* MnCoFe2 (P4/mmm): DFT-PBEsol average volume per atom 10.8 Å^3/atom
* C14H18Ag2Cl4P2 (C2/m): r2SCAN+D3(BJ) mean P-site bond distance (CN = 2) 1.715 Å